Calculated properties

Formula & Case & Method & Remark & Site-averaged initial-state O 1s CLBE shift relative to the same sites without the defect [eV] \\
\hline
InGaZnO$_{4}$ quenched into the amorphous state at 3 K ps⁻¹ & 13 non-hydroxyl O atoms (those within 4 Å of the defect) at interstitial H (charge -1; as a hydroxyl; nearest metals Ga at 2.4 Å, Zn at 2.6 Å, Ga at 2.6 Å, In at 2.7 Å and In at 2.9 Å) & r2SCAN & not checked against measurements; a learned potential made the glass; metals trap two of the electrons, and in HSE06 such forms are almost never as stable as charge +1; includes a lasting rearrangement of the glass; without the cell's charged background, about 0.2 eV higher per unit of positive charge & -0.13 \\